Calculated properties

crystal, space group, case, theory, remark, result
amorphous InGaZnO_x (In/Ga/Zn molar ratio 5/1/3), -, "O atom (neighbours Ga at 1.81 Å (which has 4 O), In at 2.10 Å (5 O), In at 2.16 Å (6 O)), defect-free, quenched sample 5", r2SCAN ΔSCF, not checked against measurements; a learned potential made the glass, O 1s BE shift vs. mean O BE of the defect-free film 0.18 eV
ZrSiO4, I41/amd, "substitutional P impurity at the Si site paired with a Zr monovacancy, charge -1, atom: O with 1 O at 1.49 Å and 1 Si at 1.70 Å, 1.9 Å from the defect", r2SCAN ΔSCF, "such values missed their lab check; less sure, as charge may have moved towards the hole", change in oxygen 1s binding energy from its perfect-crystal value 1.73 eV; final-state contribution to the O 1s core-level shift relative to the perfect crystal -0.12 eV